According to DFT-r2SCAN, Ag1 Cu1 Mg1 (space group Imma, orthorhombic) (remark: doubtful: it includes the strain energy of another functional's geometry) has a MgCu2–MgAg2 mixing energy (Fd-3m endmembers as reference) of 30.03 meV per atom.